Simulation summary

BAl3P3Sb in Amm2 / DFT (PBEsol) / directional harmonic mean hole mass ⟨1/m_h*⟩⁻¹ 0.293 mₑ / arithmetic mean of the Voigt and Reuss shear moduli 50.26 GPa / VRH-averaged elastic modulus E 126.4 GPa / ν_H 0.258 / empirical-model Hv 7.589 GPa
PbHgSe2 in P3m1 / DFT (PBEsol) (remark: doubtful: the gap is so narrow that the bands may be inverted) / directional harmonic mean hole mass ⟨1/m_h*⟩⁻¹ 0.588 mₑ
CsInO2 in R-3m / DFT (PBEsol) (remark: doubtful: two programs disagree under PBEsol) / directional harmonic mean hole mass ⟨1/m_h*⟩⁻¹ 0.856 mₑ
RbAgTe in P4/nmm / BEEF-vdW (remark: doubtful) / directional harmonic mean hole mass ⟨1/m_h*⟩⁻¹ 0.393 mₑ
Cu2HgIn2SeS4 in Cm / hybrid DFT (HSE06) / directional harmonic mean hole mass ⟨1/m_h*⟩⁻¹ 0.344 mₑ / formation energy referenced to the Cm phases of Cu2HgIn2S5 and Cu2HgIn2Se5 4.066 meV atom⁻¹
CaAl2TiO6 in R3 / AM05 (remark: doubtful) / directional harmonic mean hole mass ⟨1/m_h*⟩⁻¹ 2.037 mₑ
CdLu2SiO6 in R-3 / DFT (PBEsol) (remark: doubtful) / directional harmonic mean hole mass ⟨1/m_h*⟩⁻¹ 1.969 mₑ
FrCs3I4 in Cmmm / TASK (remark: doubtful) / directional harmonic mean hole mass ⟨1/m_h*⟩⁻¹ 1.790 mₑ
SrCd3S4 in P4/mmm / DFT (r2SCAN) / directional harmonic mean hole mass ⟨1/m_h*⟩⁻¹ 0.687 mₑ
K2Na2SeTe in P4mm / DFT (r2SCAN) (remark: doubtful) / directional harmonic mean hole mass ⟨1/m_h*⟩⁻¹ 0.872 mₑ
In2Al3Sb5 in Imm2 / DFT (PBEsol) / directional harmonic mean hole mass ⟨1/m_h*⟩⁻¹ 0.111 mₑ / arithmetic mean of the Voigt and Reuss shear moduli 25.50 GPa / VRH-averaged elastic modulus E 65.23 GPa / ν_H 0.279 / empirical-model Hv 3.851 GPa
RbNaTeI6 in P312 / DFT (r2SCAN) (remark: doubtful: two programs disagree under PBEsol) / directional harmonic mean hole mass ⟨1/m_h*⟩⁻¹ 3.776 mₑ